* Cs2KSb [F-43m]: DFT-HSE06 theoretical lowest direct bandgap 1.81 eV
* Zr(CN2)2 [Pbcn]: DFT-HSE06 theoretical lowest direct bandgap 3.80 eV